First-principles data

At the r²SCAN level, F on O's site in amorphous InGaZnO4 of low density (5.24 g/cm³) (at an O site originally bonded to Ga at 1.82 Å, Zn at 1.90 Å, In at 2.11 Å) (remark: a learned potential made the glass; not checked against measurements; one site in one model) shows a reaction energy of filling the O vacancy (negative if favourable) (from ½F2, charge 0 when empty and +1 when filled, Fermi level at the conduction band minimum) of -4.52 eV and a reaction energy of filling the O vacancy (negative if favourable) (from ½F2, charge +2 when empty and +1 when filled, Fermi level at the conduction band minimum) of -5.04 eV.